Computed values

r2SCAN predicts that the (010) face of OsTm3 in Pnma (Tm termination above TmOs) has a work function of 2.73 eV. r2SCAN with HSE06 band edges predicts that an Er-for-Li substitution (Er_Li) in Ti6Li2O13 in C2/m (remark: further charges may be stable) has a ZPL for capture of a valence-band hole (initial charge state +1) of 3.94 eV, a relaxation energy for hole capture in charge state +1 of 0.75 eV, an avg. phonon energy (h⁺ capture at q = +1) of 83 meV, a lower bound to the Huang-Rhys S factor for hole capture at a centre in charge state +1 of 9.1, a crossing-point barrier for nonradiative multiphonon hole capture by the center in charge state +1 of 3.40 eV and a PL band maximum ħω_max for radiative capture of a VBM hole in charge state +1 of 3.19 eV. r2SCAN+rVV10 gives RhNb2Se6 in C2/m a calculated monolayer energy gap of 0.00 eV. r2SCAN gives the (100) face of Ir5RhB4 in C2/m (2 Ir termination above B) a surface energy σ of 2.08 J/m2. r2SCAN predicts that a Ge-for-Zr substitution paired with a N-for-O substitution (Ge_Zr–N_O) in monoclinic ZrO2 in P21/c (remark: Ge_Zr–N_O(+5) has rearranged away from the named sites) has a binding energy Eb (Ge_Zr[0] + N_O[+5] → (Ge_Zr-N_O)[+5], energy released on pairing) of 1.53 eV. r2SCAN+rVV10 with HSE06 band edges gives a Cd-on-Zn antisite (Cd_Zn) in Zn2CdTe3 in Cc (under growth conditions most conducive to the defect, on the 4a site at (0.0, 0.25, 0.5)) a defect formation energy E^f for a mid-gap Fermi level of 0.05 eV. r2SCAN predicts that the (010) face of RhSiTe in P21/c (Si termination above Te) has a surface energy σ of 1.20 J/m2. HSE06 predicts that a Ce-for-Lu substitution (Ce_Lu) in cubic Lu2O3 (Wyck. 8a, frac. coords. 0 0 0) has a PL FWHM (300 K, hole capture, initial charge 0) of 0.71 eV. r2SCAN+rVV10 with HSE06 band edges predicts that the Te self-interstitial (Te_i) in chalcopyrite InAgTe2 has a transition level ε(0/+1) measured from the VBM of 0.19 eV and a transition level ε(0/+1) measured down from the CBM of 0.80 eV. r2SCAN+rVV10 gives La6C2N in C2/m a mean atomic volume of 27.0 Å3/atom. r2SCAN predicts that the (100) face of L10 NiCo (Ni termination above Co) has a work function of 4.37 eV. r2SCAN gives the (001) face of V2Hf in I4122 (Hf termination above 2 V) a work function of 3.61 eV. r2SCAN gives W_i migration in rhombohedral AlLaO3 in R-3c (charge state +2, unpaired electrons: 2) (remark: If the spin changes on the way, to 0 unpaired electrons, the barrier in r2SCAN could be as low as 1.05 eV, or lower if opposite spins part; If the spin changes on the way, to 0 unpaired electrons, the barrier in HSE06 could be as low as 1.02 eV, or lower if opposite spins part) a migration energy barrier along the [1 2 -1] direction of 1.50 eV and an upper bound for the barrier height of long-range 3-D migration of 1.59 eV. r2SCAN predicts that the (11-20) face of InGdO3 in P63cm (O termination above 2 O, 3 In, 2 O, O and Gd6O6) has a scalar surface stress ½ Tr f (positive if tensile) of 1.0 N/m. DD-RSH-CAM predicts that a S vacancy (V_S) in 2H-WS2 in P63/mmc has a transition level ε(-1/0) measured from the VBM of 1.32 eV and a transition level ε(-1/0) measured down from the CBM of 0.38 eV. r2SCAN+rVV10 with HSE06 band edges predicts that a N-for-Te substitution (N_Te) in ZnCd2MgTe4 in I-4 (Δμ at the growth limit of lowest defect ΔHf) has a ΔEf(q = +1) with the Fermi energy at the VBM of 3.25 eV, a ΔEf(q = 0) with the Fermi energy at the VBM of 3.13 eV and a ΔEf(q = -1) with the Fermi energy at the VBM of 3.23 eV.